Simulation summary

r2SCAN meta-GGA gives a (10-12)-oriented surface of hexagonal strontium hexagallate (SrGa₁₂O₁₉) in P6₃mc (remark: may be polar) a surface energy of 1.89 J/m2.

r2SCAN meta-GGA predicts that an orthorhombic Li1 N3 Si2(110) slab in Cmc2₁ has a surface energy of 1.86 J/m2.